First-principles data

Crystal	Space group	Theory	Remark	E_mix (ref. SiO₂ and WO₂, both P42/mnm) [meV/atom]
W3SiO8	Immm	WC	doubtful: it includes the strain energy of another functional's geometry	70.75